r2SCAN+rVV10 run on bilayer of α-In2Se3-type In2Te3 (fourfold side up) on α-In2Se3-type In2Te3 (fourfold side down) sliding from AbBcA BaCcB to AbBcA CbAaC stacking, stacking notation starts at the bottom, capitals mark anions (remark: not checked against measurements) finished: absolute vacuum-level offset across a lone α-In2Se3-type In2Te3 layer on this lattice = 1.005 V, 2D elastic stiffness constant C11 of the monolayer = 62.7 N/m, 2D elastic stiffness constant C12 of the monolayer = 24.2 N/m